First-principles data

With RPBE//rev-vdW-DF2, we obtain for the reaction CoH(PF3)4* → Co(PF3)4* + H* on Si-terminated CoSi2(111) precovered with 2.7 N(CH3)2 per nm² (1.49 nm² cell) (remark: the reactant is unbound in this method, so this means little) an activation barrier relative to the adsorbed reactant of 0.47 eV.

With r2SCAN+rVV10//rev-vdW-DF2, we obtain for the reaction Ir(CH2CHCHCH2)(Cp)* → Ir(Cp)* + CH2CHCHCH2* on Ir(211) precovered with 5.5 H per nm² (slab area 1.82 × 10⁻¹⁴ cm² per cell) (remark: the same calculation in rev-vdW-DF2 missed its lab check on clean surfaces' barriers) an activation barrier relative to the adsorbed reactant of 0.11 eV, an energy of the activated complex relative to the reactant in the gas phase of -3.75 eV and a ΔE$_{TS}$ relative to the clean surface (gas-phase reference for both) of 1.20 eV.

Calculations on the dissociation of adsorbed CH$_3$CH(CH$_3$)OH into adsorbed CH$_3$C(CH$_3$)OH and H on Rh(111) with 1.9 preadsorbed Cp ligands per nm² (slab area 1.57 × 10⁻¹⁴ cm² per cell) with optB88-vdW//rev-vdW-DF2 (remark: the same calculation in rev-vdW-DF2 missed its lab check on clean surfaces' barriers) yield an activation barrier relative to the adsorbed reactant of 0.87 eV.

With rev-vdW-DF2, we obtain for SiFI(a) → SiF(a) + I(a) on the Si-terminated (110) face of Mo$_5$Si$_3$ (remark: this method missed its lab check) an activation barrier relative to the adsorbed reactant of 0.27 eV.

With rev-vdW-DF2, we obtain for Si$_3$H$_8$(ads) → SiH$_3$SiH$_2$SiH$_2$(ads) + H(ads) on Si-terminated NiSi$_2$(111), CO-precovered at 7.8 nm⁻² (slab area 1.15 × 10⁻¹⁴ cm² per cell) (remark: this method missed its lab check on clean surfaces' barriers; the surface itself rearranges; the layer rearranges into a lower form than its reference; an adsorbed state may be short-lived; the layer has a lower arrangement that the search missed; counts from the reactant's rearranged layer; the top may be too high, as its layer is in a higher form than the reactant's; the layer is metastable) an activation barrier relative to the adsorbed reactant of 0.72 eV.

Calculations on the reaction CH3N(CH2)CHCH(O)N(CH3)CH3* → CH3N(CH)CHCH(O)N(CH3)CH3* + H* on Co(0001) with optB88-vdW//rev-vdW-DF2 (remark: the same calculation in rev-vdW-DF2 missed its lab check) yield an activation barrier relative to the adsorbed reactant of 0.44 eV.

Calculations on the Ru(acac)2(CO)$_2$* → Ru(acac)2(CO)* + CO* step on ruthenium (10$\bar{1}$5) bearing 5.9 adsorbed Si atoms per nm² (1.69 nm² cell, acac: acetylacetonate) with RPBE//rev-vdW-DF2 (remark: the reactant is unbound in this method, so this means little) yield an activation barrier relative to the adsorbed reactant of 0.00 eV.

With r2SCAN+rVV10//rev-vdW-DF2, we obtain for the splitting of adsorbed Al(CH$_3$CH(CH$_2$)CH$_3$)2Cl into surface-bound Al(CH$_3$CH(CH$_2$)CH$_3$)2 and one chlorine adatom on the aluminum-terminated (100) face of NiAl (remark: the same calculation in rev-vdW-DF2 missed its lab check) an activation barrier relative to the adsorbed reactant of 0.30 eV and an energy of the activated complex relative to the reactant in the gas phase of -2.11 eV.

Calculations on the reaction MoHCp(CO)3* → MoH(cyclo[CCHCHCHCH])(CO)3* + H* on Mo(110) precovered with 11.4 O per nm² (slab area 1.75 × 10⁻¹⁴ cm² per cell) with r2SCAN+rVV10//rev-vdW-DF2 (remark: the same calculation in rev-vdW-DF2 missed its lab check on clean surfaces' barriers; a bond is so stretched that an adsorbate may be little more than its pieces; it may split as it lands; the layer has a lower arrangement that the search missed; the barrier may be far too high, as the path may not begin at the reactant's lowest pose) yield an activation barrier relative to the adsorbed reactant of 2.50 eV.

With r2SCAN+rVV10//rev-vdW-DF2, we obtain for AlI(ads) → Al(ads) + I(ads) on Ni$_2$Al$_3$(10$\bar{1}$1) (Al termination) (remark: the same calculation in rev-vdW-DF2 missed its lab check) an activation barrier relative to the adsorbed reactant of 0.23 eV and an energy of the activated complex relative to the reactant in the gas phase of -2.49 eV.

With r2SCAN+rVV10//rev-vdW-DF2, we obtain for the elementary step AlHF$_2$* + * → AlF$_2$* + H* on Pt(111) (remark: the same calculation in rev-vdW-DF2 missed its lab check; the saddle is mainly another motion than the bond's breaking) an activation barrier relative to the adsorbed reactant of 0.01 eV and an energy of the activated complex relative to the reactant in the gas phase of -1.25 eV.

With rev-vdW-DF2, we obtain for the reaction Sc(Me-amd)Cp2* → Sc(CH3NC(CH3)NCH2)Cp2* + H* on Al/Sc-terminated Al3Sc(111) precovered with 2.5 CH3CH(CH2)CH3 per nm² (2.03 nm² cell, Me-amd: N,N'-dimethylacetamidinate) (remark: this method missed its lab check on clean surfaces' barriers) an activation barrier relative to the adsorbed reactant of 1.38 eV and a ΔE$_{TS}$ relative to the clean surface (gas-phase reference for both) of 0.00 eV.

With rev-vdW-DF2, we obtain for the reaction AlH(N(CH3)2)* → AlH* + N(CH3)2* on Al/Cu-terminated η2-CuAl(001) (axes b < c < a) (remark: this method missed its lab check) an activation barrier relative to the adsorbed reactant of 1.00 eV.

Calculations on the elementary step MoBr$_4$* → MoBr$_3$* + Br* on tetragonal MoSi$_2$(112) (Si termination) with CH$_3$ pre-adsorbed at 6.5 per nm² (slab area 1.24 × 10⁻¹⁴ cm² per cell) with optB88-vdW//rev-vdW-DF2 (remark: the same calculation in rev-vdW-DF2 missed its lab check on clean surfaces' barriers; the surface itself rearranges; the layer rearranges into a higher form than its reference, and a lower one may exist; an adsorbed state may be short-lived; the layer has a lower arrangement that the search missed; may include a further rebuilding of the surface) yield an activation barrier relative to the adsorbed reactant of 0.98 eV.

Calculations on the reaction AlCpI2* → AlI2* + (Cp)* on Al-terminated D023-ZrAl3(110) with optB88-vdW//rev-vdW-DF2 (remark: the same calculation in rev-vdW-DF2 missed its lab check) yield an activation barrier relative to the adsorbed reactant of 0.40 eV and an energy of the activated complex relative to the reactant in the gas phase of -2.08 eV.

Calculations on the reaction Al(acac)(CH3)2* → Al(CH3)2* + acac* on Cu(111) (acac: acetylacetonate) with rev-vdW-DF2 (remark: this method missed its lab check; DFT didn't follow the whole path; the top lies below the separated reactants or products) yield an activation barrier relative to the adsorbed reactant of 1.50 eV and an energy of the activated complex relative to the reactant in the gas phase of 0.78 eV.

Calculations on CH$_3$N(CH$_2$)CH$_2$CH(CH$_3$)O(ads) → CH$_3$NCH$_2$CH(CH$_3$)O(ads) + CH$_2$(ads) on Al/Cu-terminated θ CuAl$_2$(101) with r2SCAN+rVV10//rev-vdW-DF2 (remark: the same calculation in rev-vdW-DF2 missed its lab check; the surface itself rearranges) yield an activation barrier relative to the adsorbed reactant of 1.09 eV.